Simulation summary

PBEsol run on Sc₄Fe₂NiBe (R3̄m) finished: total magnetic moment per atom = 0.22 μ_B/atom
r2SCAN run on Ca₂FeCuAs₂ (P6̄m2) finished: total magnetic moment per atom = 0.00 μ_B/atom
r2SCAN+rVV10 run on MnRu₂Se₅ (Cmc2₁) finished: total magnetic moment per atom = 0.00 μ_B/atom
r2SCAN run on La₃Co₂Pd₁₈Si₆ (Immm) (remark: the magnetic order is undecided) finished: total magnetic moment per atom = 0.00 μ_B/atom
r2SCAN run on Ag₂Zn₂O₅ (P1) finished: total magnetic moment per atom = 0.00 μ_B/atom
r2SCAN+rVV10 run on ZnMn₂SiS₅ (C222) finished: total magnetic moment per atom = 0.00 μ_B/atom
r2SCAN+rVV10 run on marshite (copper monoiodide) finished: total magnetic moment per atom = 0.00 μ_B/atom
r2SCAN+rVV10 run on NiCrF₆ (R3̄) finished: total magnetic moment per atom = 0.00 μ_B/atom
r2SCAN run on Ba₂SnGeO₆ (P2₁/c) finished: total magnetic moment per atom = 0.00 μ_B/atom
r2SCAN+rVV10 run on CuCoIn₂Se₅ (Cmcm) finished: total magnetic moment per atom = 0.00 μ_B/atom
r2SCAN run on W₄Fe₂Ge (I4/mmm) (remark: the magnetic order is undecided) finished: total magnetic moment per atom = 0.77 μ_B/atom
r2SCAN+rVV10 run on PtGaTaTe₅ (P6₃mc) finished: total magnetic moment per atom = 0.00 μ_B/atom
r2SCAN run on Ta₃N₄ (I4̄m2) finished: total magnetic moment per atom = 0.00 μ_B/atom
r2SCAN run on V₂Cr₃Si (P4₂/mmc) finished: total magnetic moment per atom = 0.00 μ_B/atom
r2SCAN run on Mg3InN3 (P2/m) finished: total magnetic moment per atom = 0.00 μ_B/atom
r2SCAN run on ScGe3N5 (Pnma) finished: total magnetic moment per atom = 0.00 μ_B/atom
r2SCAN+rVV10 run on Fe₄S₃ (Pmma) finished: total magnetic moment per atom = 0.00 μ_B/atom
r2SCAN run on perovskite praseodymium cobaltate (Pnma) (remark: 4f moments left out) finished: total magnetic moment per atom = 0.00 μ_B/atom
r2SCAN run on calcium silicon nitride (CaSiN₂) (I4̄2d) finished: total magnetic moment per atom = 0.00 μ_B/atom
r2SCAN+rVV10 run on CuMgCrTe3 (P-6c2) finished: total magnetic moment per atom = 0.00 μ_B/atom
r2SCAN run on Mg₂Zn₂SiN₄ (Pbca) finished: total magnetic moment per atom = 0.00 μ_B/atom
r2SCAN+rVV10 run on Cd5Se4S (P3m1) finished: total magnetic moment per atom = 0.00 μ_B/atom
r2SCAN run on Co₂PdSb₂ (Immm) finished: total magnetic moment per atom = 0.58 μ_B/atom
r2SCAN run on ordered CuI₀.₇₅Br₀.₂₅ (I4̄2m) finished: total magnetic moment per atom = 0.00 μ_B/atom
r2SCAN+rVV10 run on CuHgPCl (P1̄) finished: total magnetic moment per atom = 0.00 μ_B/atom
r2SCAN+U run on GaV₂O₅ (C2/c) finished: total magnetic moment per atom = 0.00 μ_B/atom
r2SCAN+rVV10 run on TiRu2P3 (P21/c) finished: total magnetic moment per atom = 0.00 μ_B/atom
r2SCAN run on TiWB2 (Pmc21) finished: total magnetic moment per atom = 0.00 μ_B/atom
r2SCAN run on La₃Th₄Ga₃ (P4bm) (remark: the magnetic order is undecided) finished: total magnetic moment per atom = 0.02 μ_B/atom
r2SCAN+rVV10 run on Th₈SbAs₃O₄N₄ (P3m1) finished: total magnetic moment per atom = 0.00 μ_B/atom
r2SCAN+rVV10 run on HfZrSn₂O₆ (Pc) finished: total magnetic moment per atom = 0.00 μ_B/atom
r2SCAN+rVV10 run on AlHTe (P2₁) finished: total magnetic moment per atom = 0.00 μ_B/atom